{"compound": "initially bare Si-Co-Si-trilayer-terminated CoSi2(111) after adsorption of 0.9 Br per nm²", "system": "periodic surface cell, 1.10 nm² in area", "method": "r2SCAN+rVV10", "remark": "from a provisional projection", "initial mean ICOHP of intact Si–Co backbonds, surface Si later bonded to 1 added Br [eV]": -2.43, "average Si-Co back-bond ICOHP after surface modification (unbroken bonds, surface Si with 1 added Br) [eV]": -2.24}